Calculated properties

Within PBEsol, Ca2TlInBr5Cl in P1 is found to have a static dielectric constant of 11.6.
Ba2ZnO2Br2 in C2/m was studied in LDA, where its highest zone-centre vibration of the computed cell equals 696.9 cm⁻¹.
Si2S3 in R-3m was studied in rev-vdW-DF2, where its lowest optical phonon at the zone centre (negative if imaginary) equals 108.2 cm⁻¹.
As3BN4 in P-43m (lattice fixed to that of In3BN4) was studied in PBEsol+SOC, where its density of states within about 0.2 eV of the Fermi level equals 0.573 states/eV per atom.
Within PBEsol, In3AlAs2Sb2 in Pmm2 (under uniaxial strain of +3% in the [010] direction) is found to have a calculated band gap of 0.00 eV.
Within PBEsol, CsLi2CeCl6 in R-3 is found to have a density of 2.648 g/cm³, a mean distance to the nearest neighbour of 2.656 Å, a lattice constant a of 6.644 Å, a lattice constant c of 24.59 Å and a mean distance from the Li site to its 6 nearest neighbours of 2.594 Å.
Within PET-OMat-S (machine-learned potential), VPd2Zn in Fmmm is found to have a volume of 14.5 Å³/atom.
Within HSE03+SOC, ZrSe3 in P21/m (biaxially strained by +3% in the (001) plane, cell otherwise fixed) is found to have a calculated band gap of 1.16 eV. Experiment gives unstrained ZrSe3 (ZrSe3 type, P21/m) an optical gap of 1.25 eV.